formula & symmetry & method & ΔHf [eV/atom] \\
\hline
CuCrZrSe4 & No. 91 & r2SCAN+rVV10 & -1.02 \\
LiBeBO3 & No. 9 & r2SCAN & -2.66 \\